Simulation summary

With PBEsol, we obtain for GeN8Si5 (space group Pm) ((001)-plane biaxial strain: -2%) a lattice parameter a of 7.525 Å, a b-axis length of 2.880 Å, a unit cell dimension c of 7.753 Å, a ρ_calc of 3.672 g/cc, a ⟨dNN⟩ of 1.730 Å and a minimum first-shell distance around Ge of 1.790 Å.